Simulation summary

- low-density amorphous InGaZnO4 (5.53 g/cm³), O atom (bonded to 2 Ga and 1 Zn at 1.82 to 2.01 Å), defect-free, quenched sample 7: r²SCAN (remark: such values missed their lab check; a learned potential made the glass) ¹⁷O C_Q 5.75 MHz, EFG tensor asymmetry 0.56